Computed values

diffusion of the interstitial C along the Σ11 (113)[1-10] symmetric tilt grain boundary in fluorite CoSi2 by PBEsol (remark: not checked against measurements; the defect's lowest form includes an antisite, and might come apart; some host atoms leave their sites in the lowest form) => excess migration barrier over bulk for the easiest direction -0.39 eV, migration barrier in the easiest direction minus the bulk's, plus the segregation energy -1.08 eV
amorphous indium zinc oxide with an atomic In:Zn ratio of 1:2, O atom (bonded to 3 In and 1 Zn; to 3 In without the defect; 2.71 Å from the defect) at an O vacancy holding two H (charge 0; as two H on metals; the missing O was bonded to 2 In and 2 Zn; nearest metals Zn at 1.9 Å, In at 2.4 Å, Zn at 2.6 Å, In at 2.8 Å and Zn at 3.0 Å) by HSE06 on r2SCAN geometries (remark: such values missed their lab check; a learned potential made the glass; the sign means little, as η is near 1) => NQCC C_Q for ¹⁷O -3.83 MHz
surface reaction Si3H8* → SiH3SiH2SiH2* + H* on silicon-terminated Mo3Si(110) precovered with 3.0 CO/nm², slab area 1.35 × 10⁻¹⁴ cm² per cell by optB88-vdW//rev-vdW-DF2 (remark: the same calculation in rev-vdW-DF2 missed its lab check on clean surfaces' barriers; it may split as it lands) => transition-state energy relative to the adsorbed reactant 0.21 eV
amorphous In-Zn oxide (In:Zn = 1:1), O atom (bonded to 2 In and 2 Zn; to 1 In and 3 Zn without the defect; 1.90 Å from the defect) at an O vacancy with one H 3.6 Å away (charge -1; as H on metal; the missing O was bonded to 1 In and 3 Zn; the metals nearest to the vacant site are In at 2.0 Å, Zn at 2.1 Å, In at 2.4 Å, In at 2.6 Å and Zn at 3.1 Å) by r²SCAN (remark: such values missed their lab check; a learned potential made the glass; it may ionize in a larger cell; metals trap two of the electrons, and in HSE06 such forms are almost never as stable as charge +1) => NQCC C_Q for ¹⁷O 2.61 MHz, EFG asymmetry parameter η 0.80
amorphous Ta2O5 surface with a coverage of 4.7 OH/nm², etch step *Ta + *OH + HCl(g) + H2O(g) → *Ta-Cl + H2O(g) + H2O(g) (HCl turning OH into H2O, with H2O as the proton's relay), initial Ta coordination: O at 1.90, O at 1.90, O at 1.90, O at 2.04, O at 2.09, O at 2.10 Å, lateral cell area 1.27 nm² by RPBE//r2SCAN+rVV10 (remark: not checked against measurements; a better way to the gas may need less; one patch of a glass that a learned potential made; the surface is metastable, as it has a lower form) => energy required to desorb both gaseous products 0.86 eV
diamond cubic Si, pair made of a substitutional tellurium atom and a substitutional sulfur atom (Te_Si–S_Si), N↑ − N↓ equivalent to 0 μB at q = +2 and 1 μB at q = +1 by HSE06 => ΔQ (+2/+1) 0.50 amu^½ Å, maximum ionic displacement between the +2 and +1 charge states 0.03 angstrom
amorphous gallium zinc oxide with an atomic Ga:Zn ratio of 1:2, O atom (bonded to 1 Ga and 2 Zn; 2.93 Å from the defect) at an O vacancy with one H 3.9 Å away (charge -1; as H on metal; the missing O was bonded to 4 Zn; the metals nearest to the vacant site are Zn at 1.6 Å, Zn at 1.8 Å, Zn at 1.9 Å, Zn at 2.1 Å and Zn at 2.9 Å) by HSE06 on r2SCAN geometries (remark: such values missed their lab check; a learned potential made the glass; it may ionize in a larger cell; metals trap two of the electrons, and in HSE06 such forms are almost never as stable as charge +1) => NQCC C_Q for ¹⁷O 5.57 MHz
the aqueous cleavage of the Si-O bond of Si(OH)2-O in the ring Si(OH)2O(SiH2O) (a cluster model of strained SiO2) by HF with H3PO4, 3 further explicit waters, etchant at 1 mol/L, its parts already together, associative path by ωB97M-V/SMD//B3LYP-D4 (remark: this method missed its lab check; the change with temperature is unreliable) => effective activation Gibbs energy at 80 °C (maximum rise above the lowest preceding minimum, reactants included) 33.0 kJ/mol, log10 of the per-bond transition state theory rate in s⁻¹ at 80 °C with 1 M preformed etchant complex 8.0, effective activation Gibbs energy at 160 °C (maximum rise above the lowest preceding minimum, reactants included) 48.7 kJ/mol, log10 of the per-bond transition state theory rate in s⁻¹ at 160 °C with 1 M preformed etchant complex 7.1
amorphous InGaZnO_x (In/Ga/Zn molar ratio 5/1/3), Ga atom (bonded to 4 O; to 6 O without the defect; 3.17 Å from the defect) at interstitial H (charge -1; as H on metal; nearest metals Zn at 1.7 Å, Zn at 1.9 Å, In at 2.3 Å, Ga at 2.4 Å and Zn at 3.1 Å) by r²SCAN (remark: such values missed their lab check; a learned potential made the glass; usually not the lowest form at this charge) => C_Q (e²qQ/h) of ⁷¹Ga 27.5 MHz, EFG asymmetry parameter η 0.19
c-BP, gallium-for-boron substitution (Ga_B), neutral charge state by PBEsol (partly with r2SCAN force constants) + T-matrix (remark: not checked against measurements) => f_res,min from the phonon scattering phase shifts, sharp or broad resonance 4.6 THz
3R-MoS2 (R3m, #160), lithium-for-molybdenum substitution (Li_Mo) by HSE06 (remark: a charge may not be stable) => lower end of the stable charge-state range -3 e
WSi2 (I4/mmm), interstitial Si by PBEsol + transition-state theory with r2SCAN vibrations (remark: the same calculation in r2SCAN missed its lab check on diffusion in compounds) => base-10 logarithm of the c-axis defect diffusivity in cm²/s at 300 °C -21.7
Al(CH3)2ClF* + ZrF3* → Zr(CH3)F3* + Al(CH3)ClF* on the Al-terminated D023 ZrAl3(110) surface by rev-vdW-DF2 (remark: this method puts whole depositions too far uphill) => ΔEr (each adsorbed species calculated separately) -0.79 eV
ZrSiO4 (I41/amd, #141), phosphorus-for-silicon substitution (P_Si), charge 0, spin 1/2, about Cs symmetry, nucleus: O with 1 Si at 1.61 Å and 2 Zr at 2.19 Å, 2.19 Å from the atom with the most spin by HSE06 (remark: this charge is never the stable one) => smallest-magnitude principal value of the ¹⁷O hyperfine tensor 3.01 MHz, intermediate-magnitude principal value of the ¹⁷O hyperfine tensor 8.15 MHz, largest-magnitude principal value of the ¹⁷O hyperfine tensor 8.59 MHz, core spin-polarisation contribution to A_iso(¹⁷O) 0.53 MHz
reaction NiCp(NO)* → Ni(Cp)* + NO* on Ni/Si-terminated NiSi(111) precovered with 1.9 (Cp) per nm², slab area 1.54 × 10⁻¹⁴ cm² per cell by harmonic transition-state theory on RPBE//rev-vdW-DF2 (remark: may be too fast, as any rise to the separated fragments isn't counted) => log10(kf/s⁻¹) at 200 °C 9.4, log10(kf/s⁻¹) at 300 °C 10.0, log10(kf/s⁻¹) at 400 °C 10.4, log10 of the unblocked reaction probability per gas-surface encounter at 300 °C (no blocking by the layer) 0.0
hydroxylated α-cristobalite SiO2(101) (single silanols, 4.9 OH/nm²), band of the bend of MoH bonded to three Cl and O (one mode per cell) at the reacting site after the step O-MoCl4* + SiH4 → O-MoHCl3* + SiH3Cl (earlier: MoCl5 binds at O-H and loses Cl as HCl), computational cell 1.6 nm² in area by rev-vdW-DF2 (remark: such values missed their lab check in r2SCAN+rVV10; the product may have lower forms) => harm. freq. 816 cm^-1